Computed values

MS-B86bl predicts that a sheet of Hf3TaSe8 (P2/m) (2 layers) has a workfunction of 4.93 eV.

optB88-vdW predicts that the (11-20) surface of BaPtZn (P63/mmc) (8.8 Å film) has a workfunction of 2.14 eV.

DFT-PBEsol gives a (112̄0)-oriented surface of BaSr₂Cu (R3̄m) (thickness t = 8.7 Å) a workfunction of 2.56 eV.

DFT (r2SCAN) predicts that a (101) film of Ag₂Cu₃ (around 8 angstroms thick, outermost silver swapped out for iridium) has a workfunction of 4.85 eV.

HISS gives a (110)-oriented surface of Ti₂Se (C2/m) (thickness t = 9.8 Å) a workfunction of 3.40 eV.

hybrid DFT (HSE06) predicts that a (110)-oriented surface of Ti₃MoGa₂ (P4/mmm) (thickness t = 11.3 Å) has a workfunction of 4.53 eV.

DFT (LDA) predicts that a (110)-oriented surface of Co₄NiAl₅ (P4/mmm) (thickness t = 6.0 Å) has a workfunction of 4.94 eV.

DFT (r2SCAN) predicts that a (100)-oriented surface of La₈Al₂Ge (C2/m) (thickness t = 8.8 Å) has a workfunction of 2.68 eV.

hybrid DFT (HSE06) predicts that a (001)-oriented surface of Ta₅W₆Mo (Immm) (thickness t = 13.5 Å) has a workfunction of 4.88 eV.

r2SCAN+SOC predicts that a (100)-oriented surface of Y₂IrSi₂ (P4/mbm) (thickness t = 12.9 Å) has a workfunction of 3.34 eV.

mBEEF predicts that a (100)-oriented surface of Ca₂AlF₈ (C2/m) (thickness t = 4.4 Å) has a workfunction of 7.31 eV.

WC predicts that the (110) surface of Mg2ZrTi (P4mm) (10.5 Å film) has a workfunction of 3.56 eV.